formula  case  theory  remark  base-10 logarithm of the uptake rate on Mo(110) relative to SiO₂ at 150 °C  base-10 logarithm of the uptake rate on Mo(110) relative to SiO₂ at 250 °C  base-10 logarithm of the uptake rate on Mo(110) relative to SiO₂ at 350 °C
Mo(110) (clean) vs. a-SiO₂ (4.1 OH nm⁻²)  initial uptake of triisobutylaluminium with no inhibitor, p_precursor = 10 Pa  transition-state theory on rev-vdW-DF2//r²SCAN+rVV10 (no better than guessing on published processes)  this method missed its lab check on sticking probabilities; first steps on ideal surfaces, not a film's selectivity; one patch of a glass that a learned potential made; the slab has a lower form; this approach missed its lab check on selectivity; uptake on Mo(110) may be too high  0.0  0.0  0.4